Calculated properties

FeSi-type RuGe by G0W0 for the filled bands (from r²SCAN, with r²SCAN's spin-orbit coupling) -> upper VB width Wv (G0W0) 6.68 eV